ordered Al2Se2.5S0.5 in Cm, No. 8 by hybrid DFT (HSE06) -> computed energy gap 2.88 eV
YbAu2(110) in I4/mmm, No. 139, 10.3 Å film by r²SCAN+D4 -> work function φ 3.42 eV
arsenopyrite-type FeAsSe(010), 11.6 Å film by DFT (r2SCAN) -> VBM depth below vacuum 4.76 eV
TaNb2Al in P4/mmm, No. 123, Mn_Ta, 1 in 8 by hybrid DFT (HSE06) -> ΔE_sub 2.43 eV
Hf2TaMoSi2 in Pmc2_1, No. 26, neutral V_Ta, 24-atom cell, from the pure elements by PET-OMAD-S (machine-learned potential) -> E_form 2.99 eV
Ti2Sn in P6_3/mmc, No. 194, Fe_Sn, 1 in 12 by r²SCAN+rVV10 -> electronic density of states near the Fermi level (within about 0.4 eV) 0.910 states/eV per atom
BaLaO in P4/nmm, No. 129, neutral V_O, 24-atom cell, from the pure elements by vdW-DF-cx (remark: doubtful: it includes the strain energy of another functional's geometry) -> E_form 6.57 eV
Ta3NbV in C2/m, No. 12 by SCAN -> electronic density of states near the Fermi level (within about 0.4 eV) 1.378 states/eV per atom
Ag2CdO4 in C2/c, No. 15 by evGW@r²SCAN -> computed largest energy gap near the Fermi level 2.317 eV, computed gap between the highest occupied and lowest unoccupied levels 2.317 eV
Hf2TiNbSi8 in Pm, No. 6, Zr_Hf (site 1 of 2), 1 in 4 by MACE-MPA-0 (machine-learned potential) -> ΔE_sub -0.14 eV
RbSnCl2I in P-1 by r²SCAN+SOC (remark: doubtful: it includes the strain energy of another functional's geometry) -> E_form -1.46 eV atom⁻¹
indium(I) sulfide(10-10) in P31m, No. 157, 5.7 Å film by DFT (PBEsol) -> computed direct band gap 0.615 eV
BaCaSn in Pnma, No. 62 by MACE-MPA-0 (machine-learned potential) -> cell volume per atom 37.8 Å³ per atom
InAl2P3 in Cc, No. 9, S_P (site 3 of 3), 1 in 24 by DFT (r2SCAN) -> ΔE_sub 0.36 eV
Ba2MgO3 in C2/c, (001) surface, 18.7 Å film by DFT (r2SCAN) -> computed direct band gap 3.242 eV
Ti2MnPt2CuAl2 in P-4m2, No. 115, neutral V_Cu, 32-atom cell by rev-vdW-DF2 -> electronic density of states near the Fermi level (within about 0.4 eV) 0.464 states/eV per atom